compound & space group & system & theory & result & observed \\
\hline
Zr$_3$GeO$_8$ & I$\bar{4}$2m, #121 & indium atom occupying a zirconium lattice site (8-fold site), sublattice concentration 1/6 & GGA-PBEsol & a 5.027 Å; c-axis lattice parameter 10.48 Å; mean dopant–neighbour distance over the 8 closest atoms 2.264 Å; relative change in mean atomic volume 1.426 % & - \\
PdNiGe & P4/nmm, #129 & - & GGA-PBE & a 3.637 Å; c-axis lattice parameter 6.297 Å & a = 3.595, c = 6.272 Å (PbFCl type, X-ray diffraction) \\
NbWCN & P3m1, #156 & - & GGA-PBE & a 2.962 Å; c-axis lattice parameter 5.575 Å & - \\
21R-silicon carbide & - & boron atom occupying a carbon lattice site (site 5 of 7), doped with 4.76% boron & GGA-PBE & a 3.102 Å; c-axis lattice parameter 53.46 Å; mean dopant–neighbour distance over the 4 closest atoms 1.952 Å; relative change in mean atomic volume 1.078 % & - \\